Calculated properties

formula & case & functional & remark & E_seg,min (from a bulk Mo interstitial site, negative if bound) [eV] \\
\hline
H segregated at the Σ9 (114)[11̄0] symmetric tilt grain boundary in bcc Mo & 0.84 nm² per solute atom & GGA-PBEsol & the same calculation in r2SCAN missed its lab check & -0.96 \\